Relaxed structures from a DFT study of these cases:
- dimethylbis(methylcyclopentadienyl)hafnium adsorbed on a full inhibitor layer of acetylacetone (enol) (bound by Hacac + OH* → C5H7O2* + H2O; 3.3 per nm²) on amorphous HfO2 with 6.7 OH per nm²
- the reaction [C5H7O2]* + Hf(MeCp)2Me2 → Me* + [C5H7O2]Hf(MeCp)2Me* (Hf(MeCp)2Me2 = dimethylbis(methylcyclopentadienyl)hafnium) at a full inhibitor layer of acetylacetone (enol) (bound by Hacac + OH* → C5H7O2* + H2O; 3.3 per nm²) on amorphous HfO2 with 6.7 OH per nm²
- the reaction O-H* + Hf(MeCp)2Me2 → O-Hf(MeCp)2Me* + CH4 (Hf(MeCp)2Me2 = dimethylbis(methylcyclopentadienyl)hafnium) at a full inhibitor layer of acetylacetone (enol) (bound by Hacac + OH* → C5H7O2* + H2O; 3.3 per nm²) on amorphous HfO2 with 6.7 OH per nm²
- the reaction O-H* + Hf(MeCp)2Me2 → O-Hf(MeCp)Me2* + MeCpH (Hf(MeCp)2Me2 = dimethylbis(methylcyclopentadienyl)hafnium) at a full inhibitor layer of acetylacetone (enol) (bound by Hacac + OH* → C5H7O2* + H2O; 3.3 per nm²) on amorphous HfO2 with 6.7 OH per nm²
- dimethylbis(methylcyclopentadienyl)hafnium adsorbed on a full inhibitor layer of acetylacetone (enol) (bound by Hacac + OH* → C5H7O2* + H2O; 3.3 per nm²), less one molecule per cell, on amorphous HfO2 with 6.7 OH per nm²
- the reaction O-H* + Hf(MeCp)2Me2 → O-Hf(MeCp)2Me* + CH4 (Hf(MeCp)2Me2 = dimethylbis(methylcyclopentadienyl)hafnium) at a full inhibitor layer of acetylacetone (enol) (bound by Hacac + OH* → C5H7O2* + H2O; 3.3 per nm²), less one molecule per cell, on amorphous HfO2 with 6.7 OH per nm²
- the reaction [C5H7O2]* + Hf(MeCp)2Me2 → Me* + [C5H7O2]Hf(MeCp)2Me* (Hf(MeCp)2Me2 = dimethylbis(methylcyclopentadienyl)hafnium) at a full inhibitor layer of acetylacetone (enol) (bound by Hacac + OH* → C5H7O2* + H2O; 3.3 per nm²), less one molecule per cell, on amorphous HfO2 with 6.7 OH per nm²
- the reaction O-H* + Hf(MeCp)2Me2 → O-Hf(MeCp)Me2* + MeCpH (Hf(MeCp)2Me2 = dimethylbis(methylcyclopentadienyl)hafnium) at a full inhibitor layer of acetylacetone (enol) (bound by Hacac + OH* → C5H7O2* + H2O; 3.3 per nm²), less one molecule per cell, on amorphous HfO2 with 6.7 OH per nm²

They can include metastable forms and reference structures, such as a clean host or a free molecule. Learned potentials proposed many of the starting structures, and made any amorphous part.

A slab (C15H32Hf28O66), relaxed in r2SCAN+rVV10 with the first 49 atoms held:
141
Lattice="11.0452 0 0 -0.3012 10.8186 0 0 0 30" pbc="T T F"
H 3.936 6.808 6
O 4.147 7.473 6.655
H 0.503 1.544 7.021
H 2.618 3.776 7.005
O 1.034 0.885 7.479
O 1.971 3.436 7.627
H 6.892 8.544 7.691
O 1.544 9.102 7.87
O 9.528 8.735 8.066
Hf 3.057 7.979 8.209
H 4.377 10.627 8.22
O 2.018 6.307 8.3
O 4.565 9.685 8.312
O 6.901 8.257 8.61
Hf -0.088 9.996 8.559
O 10.165 4.413 8.75
Hf 2.333 1.742 8.914
O 4.261 1.958 8.916
Hf 1.026 4.792 8.981
H 6.879 6.044 8.958
O 9.872 0.572 9.287
O 6.962 5.309 9.578
O 7.571 2.533 9.751
Hf 8.725 8.243 9.782
O 1.72 0.124 9.932
Hf 5.617 9.168 10.042
O 1.548 3.061 10.13
Hf 8.717 4.309 10.109
O 3.958 7.954 10.117
Hf 5.618 2.347 10.356
O 9.403 6.454 10.389
O 10.53 9.066 10.431
O 5.564 0.263 10.567
Hf 8.797 1.012 10.78
O 7.66 9.826 10.836
O 0.983 5.385 10.872
O 5.046 4.194 10.951
O 6.887 7.56 10.973
O 9.74 2.813 11.216
Hf 6.206 5.764 11.69
O 1.466 8.172 11.661
Hf 0.733 10.249 11.7
Hf -0.152 6.857 11.828
Hf 0.517 3.438 11.92
O 7.726 4.499 11.956
O 4.279 2.079 12.061
O 6.846 1.814 12.203
Hf 3.387 7.977 12.179
O 5.192 9.052 12.168
O 9.976 0.18 12.259
O 1.014 1.496 12.359
O 4.185 6.155 12.38
O 10.287 5.044 12.596
O 2.797 10.202 12.606
Hf 5.132 0.314 12.681
Hf 7.366 8.683 12.746
Hf 4.056 3.937 12.821
O 9.417 8.115 12.772
O 2.067 4.098 13.158
O 6.807 6.87 13.477
O 6.666 10.458 13.492
Hf 7.425 3.199 13.587
O 5.798 4.372 13.599
O 0.442 9.924 13.721
O 0.395 6.862 13.906
Hf 10.762 1.084 13.983
O -0.037 3.157 14.184
O 8.848 1.782 14.276
O 3.001 8.111 14.262
O 3.847 2.771 14.618
Hf 10.256 5.14 14.579
O 4.411 0.17 14.664
Hf 10.123 8.621 14.707
Hf 2.234 10.116 14.74
O 8.288 4.769 14.761
O 7.941 8.749 14.816
H 5.049 6.3 15.043
Hf 7.872 0.187 15.123
O 1.53 1.224 15.099
O 6.528 1.929 15.054
Hf 1.922 3.324 15.065
O 3.22 5.252 15.307
Hf 7.501 6.678 15.427
Hf 1.861 6.843 15.371
O 9.599 10.54 15.395
O 9.555 6.864 15.612
O 0.783 4.981 15.842
O 0.963 8.65 15.836
O 5.477 6.352 15.916
Hf 4.833 1.675 16.039
O 6.219 10.81 16.643
H 6.473 3.931 16.789
O 3.162 0.058 16.877
O 3.044 3.109 16.935
O 5.544 3.663 16.873
H 6.067 9.918 16.979
Hf 4.136 5.119 17.069
H 0.507 0.201 17.243
O 7.704 5.341 17.204
O 7.426 8.004 17.207
O 2.762 6.818 17.27
H 2.672 2.926 17.808
H 0.725 9.47 17.803
C 2.493 0.199 17.975
H 2.617 7.396 18.021
C 0.783 10.535 18.037
O 5.077 1.503 18.233
C 8.162 7.959 18.242
H 9.161 9.817 18.173
C 8.3 5.519 18.308
H 9.364 3.694 18.514
O 5.172 6.287 18.613
C 8.649 6.778 18.808
C 8.496 9.286 18.862
O 3.15 4.573 18.967
H 7.598 9.9 18.955
H 0.34 10.749 19.008
C 3.022 0.795 19.121
H 7.725 3.653 19.146
C 8.624 4.271 19.077
C 4.317 1.334 19.217
H 5.489 8.807 19.357
C 4.717 6.858 19.647
H 9.226 6.836 19.721
H 8.991 9.189 19.827
H 2.408 0.784 20.011
C 2.881 5.273 19.996
H 9.011 4.48 20.073
C 5.472 8.052 20.148
H 0.878 4.616 20.244
C 3.566 6.437 20.338
H 6.509 7.769 20.335
H 4.943 2.862 20.541
C 4.847 1.773 20.553
H 5.849 1.364 20.693
C 1.769 4.758 20.859
H 5.03 8.478 21.047
H 2.048 3.775 21.25
H 3.263 6.978 21.224
H 4.207 1.473 21.381
H 1.545 5.423 21.691

A slab (C29H52Hf29O66), relaxed in r2SCAN+rVV10 with the first 49 atoms held:
176
Lattice="11.0452 0 0 -0.3012 10.8186 0 0 0 35" pbc="T T F"
H 3.936 6.808 6
O 4.147 7.473 6.655
H 0.503 1.544 7.021
H 2.618 3.776 7.005
O 1.034 0.885 7.479
O 1.971 3.436 7.627
H 6.892 8.544 7.691
O 1.544 9.102 7.87
O 9.528 8.735 8.066
Hf 3.057 7.979 8.209
H 4.377 10.627 8.22
O 2.018 6.307 8.3
O 4.565 9.685 8.311
O 6.901 8.257 8.61
Hf -0.088 9.996 8.559
O 10.165 4.413 8.75
Hf 2.333 1.742 8.914
O 4.261 1.958 8.916
Hf 1.026 4.792 8.981
H 6.879 6.044 8.958
O 9.872 0.572 9.287
O 6.962 5.309 9.578
O 7.571 2.533 9.751
Hf 8.725 8.243 9.782
O 1.72 0.124 9.932
Hf 5.617 9.168 10.042
O 1.548 3.061 10.13
Hf 8.717 4.309 10.109
O 3.958 7.954 10.117
Hf 5.618 2.347 10.356
O 9.403 6.454 10.389
O 10.53 9.066 10.431
O 5.564 0.263 10.567
Hf 8.797 1.012 10.78
O 7.66 9.826 10.836
O 0.983 5.385 10.872
O 5.046 4.194 10.951
O 6.887 7.56 10.973
O 9.74 2.813 11.216
Hf 6.206 5.764 11.69
O 1.466 8.172 11.661
Hf 0.733 10.249 11.7
Hf -0.152 6.857 11.828
Hf 0.517 3.438 11.92
O 7.726 4.499 11.956
O 4.279 2.079 12.061
O 6.846 1.814 12.203
Hf 3.387 7.977 12.179
O 5.192 9.052 12.168
O 9.977 0.182 12.259
O 1.015 1.498 12.362
O 4.185 6.155 12.379
O 10.29 5.045 12.6
O 2.795 10.204 12.606
Hf 5.132 0.314 12.682
Hf 4.056 3.938 12.817
O 9.413 8.114 12.779
Hf 7.365 8.679 12.751
O 2.066 4.103 13.155
O 6.808 6.867 13.48
O 6.666 10.455 13.494
Hf 7.426 3.201 13.585
O 5.797 4.371 13.598
O 0.438 9.921 13.721
O 0.396 6.865 13.91
Hf 10.762 1.084 13.984
O -0.034 3.16 14.19
O 8.848 1.785 14.279
O 2.997 8.108 14.252
O 3.846 2.764 14.6
Hf 10.26 5.147 14.585
O 4.406 0.157 14.673
Hf 10.121 8.616 14.714
Hf 2.225 10.11 14.738
O 8.291 4.774 14.753
O 7.935 8.744 14.835
O 6.522 1.928 15.047
Hf 7.873 0.187 15.122
O 1.53 1.219 15.1
Hf 1.923 3.327 15.058
H 5.06 6.281 15.081
O 3.209 5.228 15.322
Hf 7.499 6.673 15.435
Hf 1.876 6.85 15.374
O 9.599 10.54 15.396
O 9.558 6.865 15.628
O 0.959 8.648 15.839
O 0.785 4.987 15.855
O 5.504 6.34 15.945
Hf 4.827 1.676 16.026
O 6.237 10.811 16.653
H 6.452 3.912 16.791
O 3.113 0.03 16.892
O 3.057 3.053 16.916
O 5.53 3.629 16.893
H 6.097 9.915 16.985
Hf 4.102 5.087 17.093
H 0.427 0.097 17.208
O 7.757 5.312 17.203
O 2.914 6.951 17.193
O 7.382 7.976 17.254
H 2.662 2.799 17.759
H 0.71 9.437 17.88
C 2.415 0.228 17.954
H 2.766 7.5 17.963
C 0.719 10.518 18.037
O 5.04 1.443 18.235
C 8.307 5.485 18.328
C 8.017 7.915 18.351
H 9.541 3.772 18.523
H 8.793 9.887 18.465
H 1.774 4.658 18.616
O 5.364 6.027 18.689
C 8.54 6.741 18.903
H 7.875 3.521 19.024
C 2.799 4.768 19.002
H 0.257 10.783 18.987
C 2.907 0.919 19.069
C 8.704 4.233 19.058
C 8.185 9.219 19.084
C 4.233 1.379 19.19
H 7.216 9.71 19.206
H 4.684 8.437 19.329
H 3.01 3.878 19.615
H 2.775 5.624 19.686
H 2.264 0.988 19.935
C 5.144 6.403 19.85
H 9.055 6.792 19.853
H 9.006 4.423 20.088
C 4.56 7.692 20.107
H 8.664 9.091 20.054
H 5.267 2.756 20.427
H 0.948 7.543 20.417
C 4.764 1.796 20.537
H 3.559 10.06 20.603
H 0.862 4.899 20.651
H 6.365 4.882 20.662
H 5.52 1.073 20.855
C 5.527 5.499 20.982
H 4.674 4.849 21.195
C 0.507 7.002 21.243
C 3.789 8.009 21.189
H 3.989 1.866 21.3
C 0.443 5.599 21.358
C 3.313 9.4 21.428
H 2.232 9.415 21.584
H 0.074 9.649 21.821
H 5.767 6.045 21.893
H 2.509 3.876 22.065
O 3.394 7.13 22.081
H 3.776 9.78 22.344
C -0.106 7.586 22.382
C 10.826 5.293 22.57
C 10.673 9.041 22.608
H 9.597 9.234 22.592
H 10.629 4.302 22.951
C 2.62 4.227 23.096
Hf 1.943 6.366 23.224
C 10.485 6.512 23.197
H 3.679 4.144 23.365
H 0.006 9.398 23.569
H 2.07 3.531 23.738
H 9.942 6.617 24.124
H 2.587 9.103 24.614
H 4.566 7.285 24.689
C 2.502 8.079 24.948
C 3.548 7.128 25.011
C 1.322 7.451 25.41
C 3.005 5.917 25.482
H 0.353 7.918 25.501
H 3.539 4.991 25.618
C 1.62 6.104 25.73
H 0.966 4.077 25.985
H 10.7 5.26 25.972
C 0.683 5.085 26.292
H 0.694 5.11 27.385

A slab (C29H52Hf29O66), relaxed in r2SCAN+rVV10 with the first 49 atoms held:
176
Lattice="11.0452 0 0 -0.3012 10.8186 0 0 0 35" pbc="T T F"
H 3.936 6.808 6
O 4.147 7.473 6.655
H 0.503 1.544 7.021
H 2.618 3.776 7.005
O 1.034 0.885 7.479
O 1.971 3.436 7.627
H 6.892 8.544 7.691
O 1.544 9.102 7.87
O 9.528 8.735 8.066
Hf 3.057 7.979 8.209
H 4.377 10.627 8.22
O 2.018 6.307 8.3
O 4.565 9.685 8.311
O 6.901 8.257 8.61
Hf -0.088 9.996 8.559
O 10.165 4.413 8.75
Hf 2.333 1.742 8.914
O 4.261 1.958 8.916
Hf 1.026 4.792 8.981
H 6.879 6.044 8.958
O 9.872 0.572 9.287
O 6.962 5.309 9.578
O 7.571 2.533 9.751
Hf 8.725 8.243 9.782
O 1.72 0.124 9.932
Hf 5.617 9.168 10.042
O 1.548 3.061 10.13
Hf 8.717 4.309 10.109
O 3.958 7.954 10.117
Hf 5.618 2.347 10.356
O 9.403 6.454 10.389
O 10.53 9.066 10.431
O 5.564 0.263 10.567
Hf 8.797 1.012 10.78
O 7.66 9.826 10.836
O 0.983 5.385 10.872
O 5.046 4.194 10.951
O 6.887 7.56 10.973
O 9.74 2.813 11.216
Hf 6.206 5.764 11.69
O 1.466 8.172 11.661
Hf 0.733 10.249 11.7
Hf -0.152 6.857 11.828
Hf 0.517 3.438 11.92
O 7.726 4.499 11.956
O 4.279 2.079 12.061
O 6.846 1.814 12.203
Hf 3.387 7.977 12.179
O 5.192 9.052 12.168
O 9.978 0.183 12.26
O 1.014 1.499 12.368
O 4.183 6.154 12.375
O 10.293 5.045 12.598
O 2.793 10.208 12.609
Hf 5.134 0.315 12.684
Hf 4.056 3.942 12.821
O 9.411 8.113 12.779
Hf 7.364 8.678 12.753
O 2.063 4.105 13.155
O 6.796 6.865 13.482
O 6.668 10.452 13.496
Hf 7.427 3.194 13.585
O 5.798 4.36 13.603
O 0.438 9.922 13.721
O 0.403 6.869 13.907
Hf 10.761 1.081 13.988
O -0.037 3.159 14.197
O 3.006 8.118 14.249
O 8.848 1.778 14.285
O 3.828 2.756 14.605
Hf 10.268 5.151 14.581
O 4.411 0.153 14.673
O 8.298 4.77 14.736
Hf 10.122 8.615 14.715
Hf 2.227 10.119 14.737
O 7.93 8.737 14.836
O 6.523 1.901 15.045
Hf 7.871 0.178 15.13
O 1.529 1.217 15.111
Hf 1.915 3.332 15.057
H 5.022 6.413 15.167
O 3.225 5.254 15.296
Hf 7.498 6.651 15.424
Hf 1.889 6.859 15.366
O 9.6 10.534 15.398
O 9.556 6.857 15.615
O 0.961 8.655 15.839
O 0.794 5.001 15.852
Hf 4.823 1.686 16.025
O 5.505 6.398 16.012
H 6.424 3.915 16.74
O 6.259 10.793 16.691
O 5.493 3.646 16.776
O 3.166 0.092 16.919
O 3.012 3.115 16.936
H 6.115 9.882 16.976
Hf 4.073 5.093 17.097
O 7.752 5.255 17.171
O 2.981 7.021 17.168
H 0.493 0.081 17.279
O 7.491 7.922 17.263
H 2.589 2.884 17.772
H 0.846 9.428 17.907
C 2.48 0.275 17.991
H 2.623 7.372 17.984
C 0.813 10.504 18.09
O 5.058 1.56 18.239
C 8.413 5.392 18.24
H 9.602 3.641 18.297
C 8.237 7.835 18.287
H 9.244 9.688 18.313
H 1.657 5.027 18.646
H 5.345 8.062 18.68
O 5.438 5.527 18.804
C 8.748 6.635 18.794
H 7.98 3.434 18.949
C 8.833 4.117 18.914
C 2.7 4.97 18.991
C 8.562 9.134 18.966
C 2.937 1.026 19.085
H 7.662 9.743 19.056
H 0.357 10.725 19.054
C 4.221 1.593 19.173
H 5.351 10.288 19.468
H 2.874 5.85 19.627
H 2.767 4.093 19.65
H 9.362 6.662 19.684
C 5.399 7.67 19.689
C 5.628 6.264 19.788
H 2.273 1.121 19.934
H 9.238 4.279 19.912
H 9.034 8.998 19.939
H 4.782 3.357 20.168
C 4.66 2.303 20.425
C 5.286 10.011 20.519
H 5.639 1.933 20.733
C 5.302 8.542 20.73
H 6.662 4.711 20.786
H 2.535 8.86 20.894
C 6.134 5.626 21.048
H 4.38 10.445 20.95
H 6.135 10.449 21.054
H 3.947 2.217 21.247
H 6.774 6.293 21.621
H 5.282 5.365 21.683
H 2.443 6.318 21.726
C 2.265 8.529 21.888
O 5.212 8.166 21.99
H 2.734 0.489 22.178
C 2.211 7.187 22.326
H 1.03 0.281 22.552
C 2.041 0.04 22.891
C 1.921 9.377 22.967
H 5.028 0.5 23.623
Hf 4.08 8.259 23.623
H 4.105 5.43 23.713
C 1.817 7.191 23.683
H 6.873 9.698 23.654
H 2.185 0.523 23.858
C 1.643 8.536 24.082
H 1.695 6.322 24.31
C 6.043 9.666 24.343
C 4.9 10.499 24.306
H 5.622 6.031 24.388
C 4.538 6.187 24.374
H 1.329 8.872 25.059
H 4.17 5.971 25.382
C 5.861 8.723 25.371
C 4.037 10.084 25.353
H 6.542 7.927 25.634
H 3.091 10.536 25.61
C 4.617 8.979 26.011
H 2.983 8.162 27.149
C 4.068 8.266 27.203
H 4.498 7.269 27.299
H 4.298 8.816 28.119

A slab (C15H32Hf28O66), relaxed in r2SCAN+rVV10 with the first 49 atoms held:
141
Lattice="11.0452 0 0 -0.3012 10.8186 0 0 0 30" pbc="T T F"
H 3.936 6.808 6
O 4.147 7.473 6.655
H 0.503 1.544 7.021
H 2.618 3.776 7.005
O 1.034 0.885 7.479
O 1.971 3.436 7.627
H 6.892 8.544 7.691
O 1.544 9.102 7.87
O 9.528 8.735 8.066
Hf 3.057 7.979 8.209
H 4.377 10.627 8.22
O 2.018 6.307 8.3
O 4.565 9.685 8.312
O 6.901 8.257 8.61
Hf -0.088 9.996 8.559
O 10.165 4.413 8.75
Hf 2.333 1.742 8.914
O 4.261 1.958 8.916
Hf 1.026 4.792 8.981
H 6.879 6.044 8.958
O 9.872 0.572 9.287
O 6.962 5.309 9.578
O 7.571 2.533 9.751
Hf 8.725 8.243 9.782
O 1.72 0.124 9.932
Hf 5.617 9.168 10.042
O 1.548 3.061 10.13
Hf 8.717 4.309 10.109
O 3.958 7.954 10.117
Hf 5.618 2.347 10.356
O 9.403 6.454 10.389
O 10.53 9.066 10.431
O 5.564 0.263 10.567
Hf 8.797 1.012 10.78
O 7.66 9.826 10.836
O 0.983 5.385 10.872
O 5.046 4.194 10.951
O 6.887 7.56 10.973
O 9.74 2.813 11.216
Hf 6.206 5.764 11.69
O 1.466 8.172 11.661
Hf 0.733 10.249 11.7
Hf -0.152 6.857 11.828
Hf 0.517 3.438 11.92
O 7.726 4.499 11.956
O 4.279 2.079 12.061
O 6.846 1.814 12.203
Hf 3.387 7.977 12.179
O 5.192 9.052 12.168
O 9.975 0.179 12.259
O 1.01 1.494 12.36
O 4.192 6.153 12.375
O 10.284 5.045 12.585
O 2.796 10.201 12.601
Hf 5.146 0.314 12.679
Hf 7.373 8.676 12.745
Hf 4.058 3.941 12.84
O 9.418 8.117 12.777
O 2.064 4.059 13.157
O 6.812 6.864 13.477
O 6.682 10.447 13.486
Hf 7.438 3.191 13.579
O 5.802 4.343 13.616
O 0.445 9.928 13.722
O 0.395 6.869 13.897
Hf 10.766 1.086 13.986
O -0.05 3.165 14.186
O 8.853 1.77 14.286
O 3.008 8.119 14.268
Hf 10.253 5.143 14.564
O 4.424 0.133 14.656
O 3.82 2.752 14.692
O 8.294 4.766 14.748
Hf 10.129 8.623 14.712
Hf 2.237 10.105 14.735
O 7.942 8.742 14.83
O 6.534 1.864 14.995
H 5.001 6.668 15.031
Hf 7.885 0.163 15.125
O 1.514 1.246 15.116
Hf 1.902 3.334 15.082
O 3.234 5.307 15.153
Hf 7.52 6.675 15.43
Hf 1.842 6.839 15.374
O 9.609 10.533 15.392
O 9.563 6.861 15.616
O 0.783 5.008 15.815
O 0.972 8.657 15.829
O 5.449 6.539 15.885
Hf 4.882 1.626 16.019
O 6.531 0.017 16.669
O 5.545 3.635 16.669
H 6.484 3.884 16.741
O 3.139 0.1 16.866
Hf 4.219 5.154 16.883
O 2.881 3.445 17.065
O 7.58 5.3 17.146
H 6.099 9.97 17.076
H 0.446 0.001 17.18
O 7.456 7.961 17.246
O 2.728 6.682 17.288
C 2.418 0.297 17.925
H 2.51 3.066 17.872
H 0.826 9.417 17.941
C 0.762 10.503 18.026
H 2.662 7.208 18.086
O 4.98 1.628 18.204
C 8.153 5.39 18.286
H 9.251 3.584 18.38
C 8.047 7.827 18.364
H 9.18 9.573 18.695
O 4.846 5.584 18.767
H 7.58 3.435 18.905
C 8.46 4.082 18.95
C 8.476 6.599 18.888
H 4.628 8.128 18.912
C 2.846 1.065 19.008
H 7.468 9.777 19.018
H 0.285 10.784 18.963
C 4.129 1.625 19.133
C 8.303 9.087 19.135
H 5.33 10.325 19.635
C 5.204 6.311 19.801
C 5.033 7.668 19.809
H 2.189 1.121 19.865
H 8.955 6.59 19.856
H 8.785 4.2 19.982
H 8.491 8.903 20.191
H 4.29 3.367 20.296
C 4.506 2.301 20.413
H 5.576 2.204 20.585
H 6.204 4.605 20.561
C 5.171 10.015 20.669
C 5.811 5.548 20.933
C 5.442 8.544 20.888
H 4.12 10.21 20.904
H 3.947 1.926 21.269
H 5.79 10.603 21.344
H 6.578 6.136 21.429
H 5.054 5.338 21.695
O 5.956 8.182 21.944
